Compound & Symmetry & Method & Result & experimental value \\
\hline
Co3S4 & Fd-3m & PBEsol & density 5.293 g/cm³; mean distance to the nearest neighbour 2.129 Å; lattice constant a 9.148 Å; mean distance from the Co site to its first shell of neighbours 2.192 Å & density 4.8772 g/cm³ (linnaeite, spinel type, 298 K, X-ray diffraction), a = 9.401 Å (linnaeite, spinel type, 298 K, X-ray diffraction) \\
rhombohedral ordered AlP$_{0.5}$As$_{0.5}$ & R3m & PBE & calculated smallest direct gap 2.105 eV & - \\